- Co₂NbTe₃ (space group #11): rVV10 net magnetic moment μ 0.34 Bohr magnetons per atom
- AlGaIn₄P₆ (space group #156): r2SCAN calculated largest energy gap near the Fermi level 1.066 eV, calculated HOMO-LUMO energy gap ΔEHL 1.066 eV
- Sr6InAl (space group I4/mmm): HSE06 (remark: doubtful: it includes the strain energy of another functional's geometry) formation energy per atom -0.14 eV atom⁻¹
- ZrZn₂Ge₂(001) surface (space group #63), 5.7 Å thick layer: r2SCAN+SOC vacuum work function 4.52 eV
- Ti₅C₄O(010) surface (space group #71), 8.5 Å thick layer: r2SCAN D(E) averaged from about 0.2 eV below to about 0.2 eV above EF 0.204 states/eV per atom
- AuMn₂C (space group #194), neutral Vac_Au defect, 32-site supercell: PBEsol+DMFT largest local d moment surviving at long times in the paramagnet 2.726 μ_B, largest instantaneous d-shell moment m_inst 3.097 μ_B
- Cu₃Pt(100) surface (space group #139), 7.4 Å thick layer: WC D(E) averaged from about 0.2 eV below to about 0.2 eV above EF 0.374 states/eV per atom
- CaSc2In9 (space group P4/mmm), neutral Ca-on-Sc antisite, 24-atom cell: PBEsol D(E) averaged from about 0.4 eV below to about 0.4 eV above EF 0.462 states/eV per atom
- AlRhRuNb(110) surface (space group #99), 6.3 Å thick layer: HSE06 (remark: doubtful: it includes the strain energy of another functional's geometry) surface energy γ 2.20 J m⁻²
- Ga₄YSr(100) surface (space group #119), 8.4 Å thick layer: mBEEF vacuum work function 3.76 eV
- InGa4AlSb6 (space group Pm), neutral Ga vacancy (site 3 of 4), 24-atom cell: HSE06 calculated largest energy gap near the Fermi level 0.564 eV, calculated HOMO-LUMO energy gap ΔEHL 0.000 eV
- BeCd4Se5 (space group I-4): N12-SX calculated band gap Eg 1.98 eV
- Pd₄Pt₃Hf(010) surface (space group #71), 9.9 Å thick layer: r2SCAN calculated band gap Eg 0.00 eV
- HgSb2Se2Cl2 (space group C2/m): PBEsol V/N 27.3 Å3/atom
- TaPtAl (space group F-43m): r2SCAN longitudinal wave velocity of the polycrystalline aggregate 5.027 km/s, polycrystalline shear wave velocity 2.694 km/s, Debye temperature derived from elastic moduli 339.8 K
- MgTi (space group P4/nmm), (101) surface, 13.7 Å film: PBEsol vacuum work function 3.65 eV